V(110) on InTaO4(010) (wolframite structure) was studied in r2SCAN+rVV10, where its interface spacing equals 1.14 angstrom.
copper(001) on a tantalum nitride (110) (rock salt type) substrate was studied in r2SCAN+rVV10, where its interface spacing equals 2.01 angstrom.